First-principles data

When monoclinic Co1 Fe1 K2 Se4 [No. 5] (+2.4% equibiaxial strain in (001), other strain components zero) is calculated with PBE, the mean distance to the closest neighbouring atom is 2.610 Å, the d_min(Se–first shell) is 2.328 Å and the largest Se–ligand distance in the first coordination shell is 2.340 Å.
We ran PET-MAD-S 1.6+D3(BJ) (machine-learned potential) on monoclinic ordered In0.6Ga0.4Sb [No. 8] and found that its G_VRH is 23.77 GPa, its Young's modulus (Voigt–Reuss–Hill average) is 60.79 GPa, its Poisson's ratio (Hill) is 0.279, its theoretical Vickers hardness (Hv, empirical model) is 3.589 GPa, its longitudinal sound speed in the polycrystalline material is 3.693 km/s and its isotropic aggregate VS is 2.045 km/s.